Calculated properties

- CuYBaS3 (Cmcm, no. 63): r²SCAN+rVV10 mass density 4.69 g cm⁻³, signed distance to the hull of all other phases (positive above) -62 meV atom⁻¹, cohesive energy 5.33 eV per atom
- Sc6Co2Sn (Immm): DFT (PBE) mass density 4.59 g cm⁻³, signed distance to the hull of all other phases (positive above) -16 meV atom⁻¹, cohesive energy 4.62 eV per atom, electronic density of states at the Fermi level N(EF) 0.67 per eV per atom
- copper diselenite (CuSe2O5) (C2/c, no. 15): r²SCAN+rVV10 mass density 4.18 g cm⁻³, signed distance to the hull of all other phases (positive above) 35 meV atom⁻¹, cohesive energy 3.75 eV per atom
- lutetium oxysulfide (Lu2O2S) (Pnma, no. 62): r2SCAN meta-GGA mass density 8.95 g cm⁻³, signed distance to the hull of all other phases (positive above) 105 meV atom⁻¹, cohesive energy 6.81 eV per atom; vs experimental value: Lu2O2S (P-3m1): density 8.9 g/cm³
- cerium monosulfide (CeS) (Fm-3m, no. 225): DFT (PBE) mass density 6.22 g cm⁻³, signed distance to the hull of all other phases (positive above) -271 meV atom⁻¹, cohesive energy 5.77 eV per atom, electronic density of states at the Fermi level N(EF) 1.80 per eV per atom; vs experimental value: density 5.9 g/cm³ (cubic, 293 K), cohesive energy 288.83 kcal/mol
- OsLiCs2O6 (Fmm2, no. 42): r2SCAN meta-GGA mass density 5.57 g cm⁻³, cohesive energy 4.21 eV per atom
- Cs2NaGaSb2 (Ibam): DFT (PBE) mass density 4.30 g cm⁻³, signed distance to the hull of all other phases (positive above) -32 meV atom⁻¹, cohesive energy 2.22 eV per atom
- rhenium tetrachloride (ReCl4) (Fdd2, no. 43): r²SCAN+rVV10 mass density 4.80 g cm⁻³, signed distance to the hull of all other phases (positive above) 44 meV atom⁻¹, cohesive energy 3.50 eV per atom